Calculated properties

With LDA, we obtain for a tin-for-indium substitution (5-fold site) in GaIn3Mg4Ba2 (C222) (1 in 9) a density of states within about 0.4 eV of the Fermi level of 0.575 states/eV per atom. With r2SCAN, we obtain for a neutral tantalum monovacancy (site 2 of 2) in Ta3HfC4 (Cmmm) (32-atom cell) a density of states within about 0.4 eV of the Fermi level of 0.228 states/eV per atom. Calculations on RhY2Si2 (C2/m) with vdW-DF-cx yield a density of states within about 0.4 eV of the Fermi level of 0.641 states/eV per atom. With r2SCAN+SOC, we obtain for a neutral Ti-on-Ta antisite (site 2 of 2) in Ta3Nb2TiC6 (P-1) (24-atom cell) a density of states within about 0.4 eV of the Fermi level of 0.327 states/eV per atom. Calculations on Sc2Pd3Sn2 (R3m) with r2SCAN+SOC yield a density of states within about 0.4 eV of the Fermi level of 0.566 states/eV per atom. With PBEsol, we obtain for Pd3InAs (P1) a density of states within about 0.4 eV of the Fermi level of 0.391 states/eV per atom. With optPBE-vdW, we obtain for a neutral Fe-on-Ag antisite in FePd9Ag2 (P4/mmm) (24-atom cell) a density of states within about 0.4 eV of the Fermi level of 1.009 states/eV per atom, a spin polarisation near the Fermi level of -27.24 %, a net spin moment of the cell of 13.25 μB and a largest spin moment on one atom of 3.240 μB. With MS-PBEl, we obtain for neutral interstitial copper in CuInTe2 (copper indium ditelluride) (R3m) (28-atom cell) a density of states within about 0.4 eV of the Fermi level of 0.188 states/eV per atom. With LDA, we obtain for La26As13Te11Br2 (P1) (close pair) a density of states within about 0.4 eV of the Fermi level of 0.486 states/eV per atom. Calculations on an antimony-for-tin substitution (6-fold site) in Sn3RuLa (I4mm) (1 in 15) with OFR2 yield a density of states within about 0.4 eV of the Fermi level of 0.441 states/eV per atom. With HISS, we obtain for Al2Rh6B (Fm-3m) a density of states within about 0.4 eV of the Fermi level of 0.389 states/eV per atom. With r2SCAN+rVV10, we obtain for a neutral Y vacancy (next to 7 Ga and 1 Zn) in Y3ZnGa2 (P-3m1) (36-atom cell) a density of states within about 0.4 eV of the Fermi level of 0.555 states/eV per atom.